cleavage of Si3H8* into SiH3SiH2SiH2* + H* on a NbSi2(10-12) slab terminated by Si and pre-covered by 7.8 CH3 per nm², slab cell with a surface area of 1.53 nm² by r2SCAN+rVV10//rev-vdW-DF2 (remark: the same calculation in rev-vdW-DF2 missed its lab check on clean surfaces' barriers; the surface itself rearranges; it may split as it lands; may include a further rebuilding of the surface; getting through the layer probably has a higher barrier; the top lies below the separated reactants or products) → forward activation barrier from the adsorbed reactant -0.01 eV
a free-standing (112) film of 8 cation layers cut from tetragonal (P42/nmc) ZrO2, indexed on a 3.6 × 3.6 × 5.2 Å cell, in-plane lattice relaxed, with areas as cut, bare by one-shot HSE06 on r2SCAN+rVV10 orbitals and geometries (remark: not checked against measurements; the film left that phase as it relaxed, and what it became depends on the search) → slab energy in excess of the bulk crystal divided by the total area of both surfaces 0.897 J/m^2, total energy relative to the bulk m-phase (P21/c) 355.6 meV per cation
ferroelectric LiTaO3 (R3c, #161), Be substitutional on Ta by r2SCAN with HSE06 band edges (remark: a charge may not be stable; the host's gap is unsure; the carriers probably lie mostly on the host's atoms) → (2+/+) CTL above the VBM 1.72 eV, (2+/+) CTL below the CBM 3.72 eV, (+/0) CTL above the VBM 1.95 eV, (+/0) CTL below the CBM 3.48 eV
H* on Si-terminated Mo3Si(110) pre-covered with 8.9 Si nm⁻², slab cell with a surface area of 1.35 nm² by RPBE//rev-vdW-DF2 (remark: the same calculation in rev-vdW-DF2 missed its lab check on clean surfaces) → E_form (ref. H2(g)) -0.34 eV, shift in adsorption energy vs. the clean surface (positive if weaker) -0.40 eV
amorphous InGaZnO4 (cooled at 3 K/ps), O atom (neighbours Ga at 1.90 Å (which has 4 O), Ga at 2.02 Å (5 O), In at 2.03 Å (4 O), Zn at 2.36 Å (5 O)), defect-free, quenched sample 5, 1 eV broadening, energy scale calibrated to ZnO's measured peak by r2SCAN with a full core hole (remark: such values missed their lab check; a learned potential made the glass) → O K-edge absorption onset at a cross section of 0.25 Mb 531.37 eV, O K-edge XAS centroid (528–548 eV) 538.70 eV, energy of the 1st of 2 peaks in the oxygen K-edge X-ray absorption spectrum 535.5 eV, absorption peak position E_peak at the O K edge (peak 2 of 2) 543.0 eV
H at the Σ3(111)[1-10] symmetric tilt CTB of fcc Ir, interstitial impurity, 1.3 impurity atoms per nm² by LAK + Landauer transport (remark: the same calculation in r2SCAN missed its lab check on pure metals' clean boundaries; the solute hardly binds there; the solute's site lies off the boundary plane; may not be converged) → increase in resistance-area product over the clean boundary 0.0049 fΩ m², ASR (area-specific resistance) 0.105 fΩ m², average electron reflection coefficient 16.3 %, Landauer G/A 1.557 ×10¹⁵ S/m²
an O vacancy with added H near the interface of HfO2 on GaN(0001), 0.8 Å into the amorphous HfO2 from interface 1, the Ga face, (0001), of GaN against HfO2 by DFT-r2SCAN (remark: one site in one model; a metastable level in HSE06; the passivant doesn't stay bonded at the defect; includes a wider rearrangement of the stack; the same calculation in HSE06 missed its lab check) → +3/+2 CTL relative to the GaN VBM 1.40 eV
α-Al2O3 (R-3c, #167), Ru substitutional on Al, charge 0, spin 1/2, about C3 symmetry, nucleus: Al with 6 O at 1.85 to 1.97 Å, 2.81 Å from the atom with the most spin, mean of 3 alike by PBEsol on HSE06 geometries (remark: the isotropic part lacks core polarization) → isotropic component of the aluminum-27 hyperfine interaction 7.13 MHz, b(²⁷Al) = (A_∥ − A_iso)/2 0.82 MHz
gaseous C3H6, name: propene by binary-encounter-Bethe (BEB) theory on G0W0 levels//ωB97X-D3(BJ) (remark: not checked against measurements) → total electron-impact ionization cross section at 10 eV 0.00239 Å², total electron-impact ionization cross section at 12 eV 0.287 Å², total electron-impact ionization cross section at 15 eV 0.984 Å², total electron-impact ionization cross section at 20 eV 2.85 Å², total electron-impact ionization cross section at 30 eV 5.65 Å², total electron-impact ionization cross section at 50 eV 7.89 Å²
the reaction cyclo[C(CH3)(Si)CHCHCHCH]* → (MeCp)* + Si* on Si-terminated HfSi(210) (axes b < c < a) by harmonic transition-state theory on r2SCAN+rVV10//rev-vdW-DF2 (remark: the same calculation in rev-vdW-DF2 missed its lab check on barriers; the barrier may be too low, as DFT didn't follow the whole path) → log10 of the forward rate constant in s⁻¹ at 200 °C 10.2, log10 of the forward rate constant in s⁻¹ at 300 °C 10.7, log10 of the forward rate constant in s⁻¹ at 400 °C 11.1, log10 k_b (s⁻¹ per site, unit coverages) at 300 °C 2.3
amorphous Ga-Zn mixed oxide with a molar Ga-to-Zn ratio of 2:1, O atom (neighbours Zn at 1.96 Å (which has 5 O), Zn at 1.98 Å (5 O), Ga at 2.00 Å (4 O), Zn at 2.02 Å (4 O)), defect-free quenched configuration #2, spectral broadening 1 eV, measured ZnO peak used as the energy calibration standard by LAK with a full core hole on r2SCAN geometries (remark: not checked against measurements; a learned potential made the glass) → peak absorption cross section at the oxygen K edge (1st peak out of 3) 0.87 Mb, maximum cross-section σ_max of O K-edge absorption peak 2 of 3 0.83 Mb, absolute height of the 3rd of 3 oxygen K-edge absorption peaks 0.39 Mb
BN in the cubic F-43m structure with 6.25% of the B atoms replaced by Ge (5.3×10²¹ cm⁻³), ordered array of charge-neutral dopants, undoped r2SCAN cell parameters, dopant point group -43m by DFT-r2SCAN (remark: not checked against measurements) → interatomic distance from Ge averaged over its first nearest neighbors (1NN) 1.761 Å, Ge displacement from the substitutional site 0.00 Å, mean undoped-host bond length at the substitution site 1.563 Å
TiAlN2 (I41/amd, #141), interstitial Cl (Cl_i) diffusion, ground state Cl_N with the N atom pushed out, fast direction lying in (001), p(Cl2) = 1 bar, infinite dilution, compound formation suppressed by r2SCAN+rVV10 + harmonic transition-state theory on rescaled r2SCAN geometries and vibrations (remark: not checked against measurements; the small cell strains the interstitial, raising its energy; the small cell strains the saddle, raising its energy; a lower path may have been missed) → log10 permeability in atoms/(m·s) at 100 °C -132.7, log10 permeability in atoms/(m·s) at 400 °C -66.0, log10 permeability in atoms/(m·s) at 800 °C -35.0
TiSi2 (Fddd), Cr on Si's site by optB86b-vdW on r2SCAN geometries (remark: not checked against measurements) → defect formation energy of dissolved Cr, chemical potentials fixed by bulk Cr and bulk Si 1.87 eV
rhombohedral LaAlO3 (R-3c), C on La's site by DFT-r2SCAN → nearest-neighbor C-O distance (charge state -3) 1.63 Å, distance of the C atom from the lattice site, charge -3 1.28 Å
bare Co(0001), N atom (bonded to H, C and N) of intact adsorbed benzotriazole, coverage 1.19 per nm² by RPBE ΔSCF on r2SCAN+rVV10 geometries (remark: not checked against measurements) → core-level N 1s binding-energy shift (relative to N bonded to H, C and N in gaseous benzotriazole, after adding the adsorbate-free surface's work function) -1.63 eV
heavily carbon-doped BP (F-43m, 2.7×10²¹ dopant atoms/cm³ on 6.25% of the phosphorus sites), without spin-orbit coupling, periodic arrangement of neutral dopant atoms, undoped bulk r2SCAN cell dimensions by HSE06 on r2SCAN geometries (remark: not checked against measurements) → change in VBM energy due to doping, with the host atom cores as reference 0.285 eV, fraction of spectral weight preserved at the valence band edge 98 %, C-projected weight of the valence-band edge 4.1 %, ΔE_CBM (doped minus undoped, host cores aligned) 0.210 eV, band-unfolding weight of the CBM state 99 %, CBM weight on C 0.7 %
amorphous In-Ga mixed oxide with a molar In-to-Ga ratio of 1:2, O atom (bonded to 2 In and 1 Ga; 2.69 Å from the defect) at interstitial H (charge -1; as a hydroxyl; nearest metals Ga at 2.5 Å, In at 2.7 Å, Ga at 3.1 Å, In at 3.2 Å and Ga at 3.2 Å) by DFT-r2SCAN (remark: not checked against measurements; a learned potential made the glass; the structure isn't a minimum in HSE06; metals trap two of the electrons, and in HSE06 such forms are almost never as stable as charge +1; includes a lasting rearrangement of the glass; without the cell's charged background, about 0.2 eV higher per unit of positive charge; with the core hole its sign may differ) → O 1s BE shift (initial state only) vs. mean O BE of the defect-free film -0.43 eV, change in the atom's initial-state O 1s binding energy on introducing the defect 0.18 eV
SiH2(NEt2)2 adsorbed on a free monolayer of h-BN, coverage 0.74 per nm², intact by RPBE-D3//r2SCAN+rVV10 (remark: not checked against measurements) → adsorbate binding energy E_b (more negative = stronger binding) -0.62 eV
reaction SiHCl3* → SiHCl2* + Cl* on Si-terminated tetragonal WSi2(112) precovered with 4.0 N(CH3)2 per nm², slab cell with a surface area of 1.24 nm² by harmonic transition-state theory on RPBE//rev-vdW-DF2 (remark: the barrier may be too low, as DFT didn't follow the whole path; the reactant is unbound in this method, so this means little) → log10 of the forward rate constant in s⁻¹ at 200 °C -0.3, log10 of the forward rate constant in s⁻¹ at 300 °C 2.1, log10 of the forward rate constant in s⁻¹ at 400 °C 3.7
amorphous-phase GeSe2, reaction Se-Se + H2 → Se-H + H-Se of one molecule with one Se-Se bond, at one typical 2.34 Å bond, attacked Se bonded to 1 Se and 1 Ge, leaving Se bonded to 1 Se and 1 Ge at 102° to the bond by r2SCAN+rVV10 (remark: not checked against measurements; a learned potential made the glass) → ΔE(free molecule + empty glass → pre-reaction complex) 0.12 eV
interstitial F in the subsurface of Si-terminated ZrSi2(021), axes c < a < b, the most weakly bound atom of an adsorbed layer of 9.8 F atoms/nm² (6 per cell), with the others left on the surface, most stable site 2.58 to 5.16 Å deep by rev-vdW-DF2 → maximal host-lattice displacement u_max produced jointly by all F atoms in the cell 0.91 Å, energy needed to deform the host lattice to accommodate all F atoms in the cell 3.91 eV
bare (100)-oriented germanium surface with asymmetric dimers in a primitive (2×2) pattern, C atom (in C2H6N; bonded to 3 H and N; one of 2 alike) of the adsorbed product of the step SiH(NMe2)3 → SiH(NMe2)2* + NMe2*, 0.78 nm⁻² coverage by HSE06 ΔSCF on r2SCAN+rVV10 geometries (remark: not checked against measurements; the product may have lower forms) → C 1s XPS chemical shift vs. gas-phase SiH[N(CH3)2]3 (C bonded to 3 H and N) -1.13 eV
the aqueous oxidation of the Si-Si bond of SiH2(SiH3)-SiH3 (a cluster model of silicon) by HO2⁻, 2 further explicit waters, etchant at 1 mol/L, multistep oxidation by r2SCAN-D4/SMD//B3LYP-D4 (remark: this method missed its lab check) → ΔG‡ at 25 °C (maximum rise in G from the reactants or any prior minimum) 32.4 kJ mol⁻¹, log10 of the per-bond transition state theory rate in s⁻¹ at 25 °C in 1 M etchant 7.1
Zr transport along the coincidence interface of Cu(111) with TaN(0001) of WC type, N-terminated, 4:3 lattice match, 30° rotation, strains of -0.6% and -0.6% in TaN by DFT-PBEsol (remark: the same calculation in r2SCAN missed its lab check; an idealized interface; may depend on the cell's width) → Arrhenius activation energy for diffusion along [-101], including any point-defect formation term 1.53 eV, Arrhenius activation energy for diffusion along [1-21], including any point-defect formation term 1.53 eV, activation energy difference relative to bulk diffusion, along the easiest direction -0.15 eV, lowest grain-boundary diffusion activation energy relative to bulk, including the segregation energy -3.15 eV
magnesium and hafnium co-doped AlN, rocksalt phase, at 12.5% and 12.5% of the cation sites, respectively, σ = 0, single SQS configuration, Al36Mg6Hf6N48 by HSE06 on r2SCAN+rVV10 geometries (remark: the same calculation in r2SCAN+rVV10 missed its lab check) → total energy relative to the wurtzite structure 218.4 meV per formula unit
GaN (P63mc) at a doping level of 2.7×10²¹ cm⁻³ (6.25% substitution of Ga by Sc), without spin-orbit coupling, periodic arrangement of neutral dopant atoms, undoped bulk r2SCAN cell dimensions by HSE06 on r2SCAN geometries (remark: not checked against measurements) → mean energy of the Sc d level in the conduction band relative to the VBM 6.18 eV, lower edge of the resonant Sc d level in the CB with respect to the VBM 5.47 eV, highest energy of the Sc d manifold in the CB relative to the VB edge 7.16 eV, occupancy of the Sc d level in the conduction band 0.0 %, projection of the conduction-band Sc d level onto the Sc atom 49 %
Cl2 adsorbed on bare wurtzite ZnO(10-10), coverage 0.75 per nm², intact by r2SCAN+rVV10 (remark: not checked against measurements; at best metastable, as a reacted form is lower in r2SCAN+rVV10) → adsorbate binding energy E_b (more negative = stronger binding) -0.86 eV
SiHCl2 on Ni/Si-terminated NiSi(111) with 1.7 preadsorbed CH2CHCH2 per nm², slab cell with a surface area of 1.16 nm² by rev-vdW-DF2 → Bader charge on the adsorbate (net) -0.27 e, change in work function due to adsorption 0.41 eV, highest harmonic wavenumber of the adsorbate 2146 1/cm
clean platinum (111) surface, ordered monolayer of the amine C10H6F17N (R-NH2 → RNH2*, R = 1H,1H,2H,2H-perfluorodecyl), 1-molecule cell, 2.5 molecules/nm² by BEEF-vdW on rev-vdW-DF2 geometries (remark: not checked against measurements) → ΔE_rxn per molecule (vs uncoated surface + gas, negative if favourable) -1.67 eV, work function of the bare surface 5.92 eV
ordered Mg0.25Zn0.75Se (P-43m, #215), Re substitutional on Mg, atomically ordered alloy by DFT-r2SCAN → nearest-neighbor Re-Se distance (charge state 0) 2.56 Å, distance of the Re atom from the lattice site, charge 0 0.01 Å
tetragonal SrTiO3 (I4/mcm, #140), Ru substitutional on Ti, charge 0, spin 1, about C1 symmetry, nucleus: O with 1 Ti at 1.89 Å, 1 Ru at 2.00 Å and 3 Sr at 2.68 to 2.78 Å, 2.0 Å from the atom with the most spin by PBEsol on HSE06 geometries (remark: some of the distortion may be the host's own) → ¹⁷O isotropic hyperfine coupling constant 0.32 MHz, anisotropic ¹⁷O hyperfine coupling constant b (A∥ = a + 2b) -2.73 MHz, oxygen-17 quadrupole coupling constant (QCC) -3.37 MHz, net spin within the atom's Voronoi cell 0.040 electrons